First-principles data

hexagonal BaCuSb (11-20) (P63/mmc), 9.1 Å film by r2SCAN+D3(BJ) → ionization potential (IP) 3.38 eV